DFT results

wurtzite AlN with a pair of Sc atoms on Al sites at the 180° domain wall on (11-20), armchair wall between inversion domains, defect charge 0, coordinates (0.333, 0.667, 0) and (-0.667, -0.333, 0) referred to the nonpolar parent cell, one complex in 107 Å² of wall, propagation under a planar-wall constraint
functional: r2SCAN+rVV10
remark: not checked against measurements
highest overall energy barrier for domain-wall motion past the defect in the easier direction: 2.176 eV
ΔE<sub>barrier</sub> for the DW to pass the defect, overall, harder direction: 2.176 eV
ΔE‡ for motion of the undefected domain wall, same area of wall: 2.042 eV

Y in place of Hf paired with a vacancy of O at the 180° domain wall on (100) in polar orthorhombic (Pca21) HfO2, with the tetragonal pattern reversed and the polar layers in register, charge +1, defect at (0, 0, 0) and (-0.25, -0.25, 0.25) of the non-polar parent's cell, 3-fold O site, one defect per 51 Å² of wall, wall moving with oxygen crossing the cation plane
functional: r2SCAN+rVV10
remark: not checked against measurements; the wall slides freely from some places; uncorrected for its images' field, which can attract the wall
highest overall energy barrier for domain-wall motion past the defect in the easier direction: 1.277 eV
ΔE<sub>barrier</sub> for the DW to pass the defect, overall, harder direction: 1.346 eV

complex of one Hf-site La dopant and one O vacancy at the (011)-oriented head-to-tail 90° domain wall of polar orthorhombic Hf<sub>0.5</sub>Zr<sub>0.5</sub>O<sub>2</sub> (Pca21), a twin that exchanges b and c, by the operation (a,c,b), cations ordered in planes that alternate along a, charge +1, defect at (0, 0, 0) and (0.25, -0.25, -0.25) of the non-polar parent's cell, 3-fold O site, one defect per 75 Å² of wall, wall moving with oxygen staying in its cation tetrahedron
functional: HSE06 on r2SCAN+rVV10 geometries
remark: not checked against measurements; the periodic cell distorts the wall's potential step; the wall slides freely from some places; only estimated from the clean wall's barrier; uncorrected for its images' field, which can attract the wall
highest overall energy barrier for domain-wall motion past the defect in the easier direction: 0.607 eV
ΔE<sub>barrier</sub> for the DW to pass the defect, overall, harder direction: 0.609 eV

V_Ga–O_N defect pair at the 180° domain wall on the (21-30) plane of wurtzite GaN, an IDB* broken by a kink at every 2.5 cells, which steps forward by shifting these kinks along, carrying one defect of charge -2 on every 87 Å² of wall, placed at (0.333, 0.667, 0) and (-0.333, 0.333, 0) in the cell of the non-polar parent
functional: LDA on r2SCAN+rVV10 geometries
remark: not checked against measurements; uncorrected for its images' field, which can attract the wall
highest overall energy barrier for domain-wall motion past the defect in the easier direction: 1.807 eV
ΔE<sub>barrier</sub> for the DW to pass the defect, overall, harder direction: 1.927 eV

substitutional Al on the Hf site with a paired O vacancy at the 180° domain boundary on the (010) plane in polar Pca2₁ Hf<sub>0.5</sub>Zr<sub>0.5</sub>O<sub>2</sub>, tetragonal pattern maintained, in-register polar layers, cation planes alternating along the c axis, defect charge +1, sites (0, 0, 0) and (0.25, -0.25, 0.25) in nonpolar parent coordinates, O site with CN = 3, DW area per defect 53 Å², DW motion keeping each O in its cation tetrahedron
functional: r2SCAN on r2SCAN+rVV10 geometries
remark: not checked against measurements; the defect partly reverses its neighbours; the wall slides freely from some places; only estimated from the clean wall's barrier; uncorrected for its images' field, which can attract the wall
highest overall energy barrier for domain-wall motion past the defect in the easier direction: 0.440 eV
ΔE<sub>barrier</sub> for the DW to pass the defect, overall, harder direction: 1.050 eV

Mg in place of Al paired with Hf in place of Al at the 180° domain wall on (10-10) in wurtzite AlN, the zigzag inversion boundary IDB*, charge 0, defect at (0.333, 0.667, 0) and (-0.333, 0.333, -0.5) of the non-polar parent's cell, one defect per 93 Å² of wall, wall moving held flat
functional: LDA on r2SCAN+rVV10 geometries
remark: not checked against measurements
highest overall energy barrier for domain-wall motion past the defect in the easier direction: 3.027 eV
ΔE<sub>barrier</sub> for the DW to pass the defect, overall, harder direction: 3.121 eV
ΔE‡ for motion of the undefected domain wall, same area of wall: 2.976 eV

Si substituting for Hf at the 180° domain wall on (010) in ferroelectric orthorhombic (Pca2_1) HfO<sub>2</sub>, tetragonal mode preserved across the wall, polar layers in registry, charge state 0, defect at (0, 0, 0) in the nonpolar parent cell, one defect per 53 Å² of wall, wall motion with O remaining inside its cation tetrahedron
functional: LDA on r2SCAN+rVV10 geometries
remark: not checked against measurements; the wall slides freely from some places
highest overall energy barrier for domain-wall motion past the defect in the easier direction: 1.048 eV
ΔE<sub>barrier</sub> for the DW to pass the defect, overall, harder direction: 1.050 eV

Mg substituting for Hf at the 180° domain wall on (010) in ferroelectric orthorhombic (Pca2_1) Hf<sub>0.5</sub>Zr<sub>0.5</sub>O<sub>2</sub>, wall propagation with O ions staying in their original cation tetrahedra, tetragonal pattern conserved, in-register polar layers, layer-by-layer cation alternation along the c axis, defect in charge state -2 at (0, 0, 0) of the nonpolar parent phase's cell, 1 defect per 53 Å² of domain wall
functional: HSE06 on r2SCAN+rVV10 geometries
remark: not checked against measurements; the wall slides freely from some places; uncorrected for its images' field, which can attract the wall
highest overall energy barrier for domain-wall motion past the defect in the easier direction: 0.322 eV
ΔE<sub>barrier</sub> for the DW to pass the defect, overall, harder direction: 0.329 eV

a vacancy of O at the 180° domain wall on (100) in polar orthorhombic (Pca21) Hf0.5Zr0.5O2, with the tetragonal pattern kept and the polar layers in register, cations ordered in planes that alternate along c, charge +2, defect at (0.25, 0.25, 0.25) of the non-polar parent's cell, 4-fold O site, one defect per 51 Å² of wall, wall moving with oxygen staying in its cation tetrahedron
functional: r2SCAN on r2SCAN+rVV10 geometries
remark: not checked against measurements; the periodic cell distorts the wall's potential step; the wall slides freely from some places; the fixed cell favours places midway through a step; depends on the cell's width; uncorrected for its images' field, which can attract the wall
highest overall energy barrier for domain-wall motion past the defect in the easier direction: 0.826 eV
ΔE<sub>barrier</sub> for the DW to pass the defect, overall, harder direction: 0.871 eV

N in place of O at the 180° domain wall on (010) in polar orthorhombic (Pca21) HfO2, with the tetragonal pattern kept and the polar layers in register, at -1% biaxial strain across the polar axis, charge -1, defect at (0.25, 0.75, 0.25) of the non-polar parent's cell, 3-fold O site, one defect per 53 Å² of wall, wall moving with oxygen staying in its cation tetrahedron
functional: LDA on r2SCAN+rVV10 geometries
remark: not checked against measurements; the wall slides freely from some places; uncorrected for its images' field, which can attract the wall
highest overall energy barrier for domain-wall motion past the defect in the easier direction: 0.527 eV
ΔE<sub>barrier</sub> for the DW to pass the defect, overall, harder direction: 0.528 eV

substitutional Al on the Hf site with a paired O vacancy at the 180° domain boundary on the (100) plane in polar Pca2₁ HfO<sub>2</sub>, same tetragonal distortion in both domains, no polar-layer offset, q = +1, complex at nonpolar parent coordinates (0, 0, 0) and (0.25, -0.25, 0.25), 3-coordinate O site, 51 Å² of DW per complex, DW motion without O leaving its cation tetrahedron
functional: HSE06 on r2SCAN+rVV10 geometries
remark: not checked against measurements; the wall slides freely from some places; the fixed cell favours places midway through a step; depends on the cell's width; a well on the path isn't counted; uncorrected for its images' field, which can attract the wall
highest overall energy barrier for domain-wall motion past the defect in the easier direction: 0.555 eV
ΔE<sub>barrier</sub> for the DW to pass the defect, overall, harder direction: 1.223 eV

Y substituting for Hf at the 180° domain wall on (010) in ferroelectric orthorhombic (Pca2_1) Hf<sub>0.5</sub>Zr<sub>0.5</sub>O<sub>2</sub>, with the tetragonal pattern kept and the polar layers in register, cations ordered in planes that alternate along c, at +1% biaxial strain across the polar axis, charge -1, defect at (0, 0, 0) of the non-polar parent's cell, one defect per 53 Å² of wall, wall moving with oxygen staying in its cation tetrahedron
functional: r2SCAN+rVV10
remark: not checked against measurements; uncorrected for its images' field, which can attract the wall
highest overall energy barrier for domain-wall motion past the defect in the easier direction: 0.303 eV
ΔE<sub>barrier</sub> for the DW to pass the defect, overall, harder direction: 0.308 eV